At the RPBE level, interstitial O at the asymmetric 52.2° grain boundary (3 -4 0)/(2 -11 10) (Σ75) in bcc W (site ranked 15 of 117 from the most stable by a learned potential, 0.66 solute atoms per nm²) (remark: not checked against measurements) shows a segregation energy from its most stable site in bulk W (negative if bound) of -2.43 eV.